B2NP (R3m), (11-20) surface, 10.1 Å film by DFT-r2SCAN => theoretical minimum vertical band gap 1.021 eV
ordered Ga0.25Al0.75Sb0.5As0.5 (Amm2) by DFT-HSE06 (remark: doubtful: it includes the strain energy of another functional's geometry) => energy of mixing ΔE_mix (reference states: GaAl3As4 and GaAl3Sb4, both in space group Amm2) 35.42 meV/atom